Q: What does PBE0 give for H_i in baddeleyite-type hafnium oxide?
A: The (+/-) thermodynamic transition level above the valence band edge is 4.44 eV.

Q: What does HSE06 give for As on Si's site next to a vacancy of Ge in zinc-blende SiGe (F-43m) (an ordered alloy) (remark: As_Si–v_Ge(-2) can rearrange into a lower defect; As_Si–v_Ge(-3) can rearrange into a lower defect; at or just beyond a band edge in HSE06)?
A: The (2-/3-) thermodynamic transition level above the valence band edge is 1.17 eV and the (2-/3-) thermodynamic transition level below the conduction band edge is -0.07 eV.

Q: What does r²SCAN+rVV10 with HSE06 band edges give for V_Te in SnSb2Te4 (R-3m) (6c site (0, 0, 0.13)) (remark: further charges may be stable)?
A: The (2+/0) thermodynamic transition level above the valence band edge is 0.23 eV and the (2+/0) thermodynamic transition level below the conduction band edge is 0.23 eV.

Q: What does r²SCAN with HSE06 band edges give for Si_i in pseudowollastonite (calcium metasilicate) (C2/c) (remark: further charges may be stable)?
A: The (4+/2+) thermodynamic transition level above the valence band edge is 3.19 eV, the (4+/2+) thermodynamic transition level below the conduction band edge is 3.35 eV, the (2+/0) thermodynamic transition level above the valence band edge is 4.60 eV and the (2+/0) thermodynamic transition level below the conduction band edge is 1.94 eV.